CdMgAsO4F [C2/c, #15] was studied in DFT-PBEsol, where its volume per atom equals 12.0 Å³/atom. SrAgF4 [I4/mcm, #140] was studied in HSEsol, where its mean density of states in a window of roughly ±0.4 eV centred on E_F equals 0.439 states/eV per atom. Within MACE-MPA-0 (machine-learned potential), MgCo2Al3 [P4/mmm] is found to have a volume per atom of 13.8 Å³/atom. Co2HfSi2 [I4/mmm, #139] was studied in vdW-DF3-opt2, where its volume per atom equals 13.1 Å³/atom. InGa4P2Sb3 [I-4m2, #119] was studied in DFT-PBEsol, where its lowest optical phonon frequency at Γ (imaginary shown as negative) equals 44.20 cm^-1. Pt3S2Se4 [P3m1, #156] was studied in rVV10, where its volume per atom equals 20.8 Å³/atom. Y2Fe2CSi2 [C2/m, #12] (under 6 GPa) was studied in DFT (LDA), where its volume per atom equals 14.0 Å³/atom. Al4NAs2Sb [I-42m, #121] (under 0.5 GPa) was studied in DFT (r2SCAN), where its low-frequency dielectric constant equals 12.4.